When an O atom (of a hydroxyl; neighbours Ga at 1.97 Å (which has 5 O), In at 2.22 Å (6 O), In at 2.48 Å (6 O); H at 0.978 Å; 0.98 Å from the defect) at an O vacancy holding two H (charge +2; as one H on metal and a hydroxyl; the missing O was bonded to 2 In and 2 Zn; nearest metals Zn at 1.7 Å, Zn at 1.9 Å, In at 2.9 Å, In at 3.4 Å and Ga at 3.5 Å) in amorphous InGaZnO4 quenched at 270 K/ps is calculated with HSE06 on r²SCAN geometries (remark: such values missed their lab check; a learned potential made the glass; includes a lasting rearrangement of the glass), the quadrupole coupling C_Q of ¹⁷O is -5.57 MHz and the field-gradient asymmetry η is 0.34.